Computed values

Calculations on gadolinium polonide [P-6m2] with r2SCAN+rVV10 yield a PDOS(E_F) of gadolinium 5d orbitals per eV per atom of Gd of 0.21, a PDOS(E_F) of gadolinium 4f orbitals per eV per atom of Gd of 0.013 and a PDOS(E_F) of polonium 6p orbitals per eV per atom of Po of 0.010.
With r2SCAN meta-GGA, we obtain for SrPd7Sb2P2 [C2/m] a PDOS(E_F) of strontium 4d orbitals per eV per atom of Sr of 0.33, a PDOS(E_F) of palladium 4d orbitals per eV per atom of Pd of 0.30, a PDOS(E_F) of antimony 5s orbitals per eV per atom of Sb of 0.080, a PDOS(E_F) of antimony 5p orbitals per eV per atom of Sb of 0.50 and a PDOS(E_F) of phosphorus 3p orbitals per eV per atom of P of 0.52.